Calculated properties

harmonic transition-state theory on rev-vdW-DF2 predicts that the reaction Ni(EtCp)* → Ni* + (EtCp)* on Al-terminated Ni2Al3(10-11) (remark: this method missed its lab check on barriers; the surface itself rearranges; DFT didn't follow the whole path) has a log10 of the rate constant of the forward reaction in s⁻¹ at 200 °C of -5.8, a log10 of the rate constant of the forward reaction in s⁻¹ at 300 °C of -2.6 and a log10 of the rate constant of the forward reaction in s⁻¹ at 400 °C of -0.4.
GGA-PBEsol gives held-flat layered hexagonal Al0.75Sc0.25N with O on the anion sublattice (6.25% of sites) and compensating vacancies on the cation sublattice (2.08% of sites) (clamped to the wurtzite phase's (0001) plane at -2% biaxial strain, one quasi-random Al35Sc12N45O3 cell) (remark: the same calculation in HSE06 missed its lab check) a computed energy gap (counting any defect levels) of 1.85 eV.
transition-state theory with Eckart tunneling on PBE0-D3(BJ)//ωB97X-D3(BJ) predicts that the gas-phase ligand-exchange reaction RuF5 + SiH3N(CH3)2 → Ru(N(CH3)2)F4 + SiH3F (remark: not checked against measurements; in ωB97M-V at 300 °C it's limited by collisions, so only an upper bound; needs a change of spin, so may be far slower; overstated, as the saddle lies below the reactants) has a base-10 logarithm of the bimolecular rate constant in cm³/(molecule·s) at 100 °C for the quartet pathway in the high-pressure limit of -9.5, a base-10 logarithm of the bimolecular rate constant in cm³/(molecule·s) at 200 °C for the quartet pathway in the high-pressure limit of -9.5, a base-10 logarithm of the bimolecular rate constant in cm³/(molecule·s) at 300 °C for the quartet pathway in the high-pressure limit of -9.4 and a base-10 logarithm of the bimolecular rate constant in cm³/(molecule·s) at 400 °C for the quartet pathway in the high-pressure limit of -9.4.
r²SCAN gives C on O's site with added H near the interface of amorphous Al2O3 on amorphous InGaZn4O7 (6.6 Å into the amorphous InGaZn4O7 from interface 1) (remark: one site in one model; includes a wider rearrangement of the stack; an unsure charge correction; the passivant doesn't stay bonded at the defect; its depth differs with its charge; not checked against measurements) a detachment energy of hydrogen as a free atom when the Fermi level lies at the conduction band edge of amorphous InGaZn4O7 of 2.88 eV.
harmonic transition-state theory on RPBE//rev-vdW-DF2 predicts that cleavage of Si3H8* into SiH3SiH2SiH2* + H* on a TaSi2(10-12) slab terminated by Si and pre-covered by 3.9 N(CH3)2 per nm² (1.53 nm² cell) (remark: the surface itself rearranges; the layer rearranges into a higher form than its reference, and a lower one may exist; any barrier to entering the layer is left out) has a log₁₀ of the reaction probability per gas-surface collision at 300 °C, without blocking by the layer of -27.2.
r²SCAN gives MgZnO2 (Pmc21) with Si on 3.12% of the Zn sites (6.6×10²⁰ cm⁻³) (ordered alloy, periodic array of neutral dopants, at the undoped r2SCAN lattice, no spin-orbit coupling) (remark: not checked against measurements) an EF − EC (rigid-band approximation, undoped host at the same electron concentration) of 1.096 eV and a rigid-band density of states at the Fermi level of the undoped host at the same electron concentration of 2.3e+21 per eV per cm³.
PBEsol ΔSCF on r2SCAN+rVV10 geometries predicts that a Cl atom (bonded to 2 Hf of the surface) of the adsorbed product of the step ZrCl4 → ZrCl3* + Cl* on bare, unpassivated (-111) surface of the monoclinic polymorph of HfO2 (coverage 0.76 per nm²) (remark: its lab check passed, but had no case like this; the product may have lower forms) has a binding energy Eb of the chlorine 2p3/2 level with respect to the vacuum level of the surface without adsorbates (calibrated to one measured line) of 203.47 eV.
ωB97M-V//r2SCAN+rVV10 gives the etch step *Zn + *SH + HF(g) + HF(g) → *Zn-F + HF(g) + H2S(g) (HF turning SH into H2S, with a second HF as the proton's relay) on (110) surface of zinc-blende ZnS with a H2S coverage of one per top Zn, one third of it dissociated into SH and H (1.22 nm² cell) (remark: not checked against measurements; the reference surface relaxed to a lower form) an E_coads of both molecules before reaction (negative if bound) of -0.95 eV and an overall reaction energy at the most favorable site found, separated reactants to separated products of 0.18 eV.
r²SCAN gives brittle cleavage along a (111) sheet of Mn solutes occupying Ir lattice sites in Ir (Fm-3m, No. 225) (3.91 Mn per nm² or 1 per 4 primitive cells of the plane, neutral cell, cut between atomic planes 2.22 Å apart) a maximum local magnetic moment at a rigid opening of 0.25 Å of 3.67 μB, a maximum local magnetic moment at a rigid opening of 0.45 Å of 3.72 μB, a maximum local magnetic moment at a rigid opening of 0.65 Å of 3.76 μB, a maximum local magnetic moment at a rigid opening of 0.9 Å of 3.77 μB, a maximum local magnetic moment at a rigid opening of 1.4 Å of 3.78 μB and a maximum local magnetic moment at a rigid opening of 2.2 Å of 3.78 μB.
HSE06 gives the gallium-gallium pair (Ga_Hf–Ga_Hf) in hafnium zirconium oxide HfZrO4 (Pc, No. 7) (polar orthorhombic phase, Hf and Zr in alternate (001) planes, charge -1, spin 1/2, about C1 symmetry, nucleus: O with 1 Ga at 1.90 Å and 1 Zr at 2.19 Å, with the most spin) (remark: this charge is never the stable one) a ¹⁷O principal hyperfine coupling constant (smallest in magnitude) of 63.7 MHz, a ¹⁷O principal hyperfine coupling constant (middle by magnitude) of 64.6 MHz, a ¹⁷O HFC principal value Aii (greatest in magnitude) of -267 MHz and a core contribution to the ¹⁷O Fermi contact term of 95.4 MHz.
r2SCAN on HSE06 geometries gives the titanium-arsenic pair (Ti_Si–As_Si) in 4H-SiC (P63mc, No. 186) (4H polytype, charge 0, spin 1/2, on the hexagonal site of Si and the quasi-cubic site of Si, about Cs symmetry, nucleus: C with 3 Si at 1.83 to 1.84 Å and 1 Ti at 2.07 Å, 2.07 Å from the atom with the most spin) (remark: in a test radical the isotropic part was over 25% off the all-electron value) a ¹³C isotropic hyperfine parameter a_iso of -5.81 MHz and a ¹³C anisotropic hyperfine parameter b (A∥ = a + 2b) of 1.31 MHz.
HSE06-D3(BJ)//r2SCAN+rVV10 predicts that the etch step (*Si)GeCl3 + H(g) → *Si• + GeHCl3(g) (H• breaking the last Ge-Si back bond, from the Ge side; once the site has reacted with 2 Cl2) on Si0.5Ge0.5(100)-(2×1) with one Cl per dimer atom (at a site where one Ge atom starts bonded to Cl at 2.17, Cl at 2.17, Cl at 2.17, Si at 2.52 Å, 1.22 nm² cell) (remark: not checked against measurements; includes the strain of a crowded layer; one random arrangement of the alloy; other bonds change too) has a reaction energy at infinite separation of both reactants and products of -2.86 eV.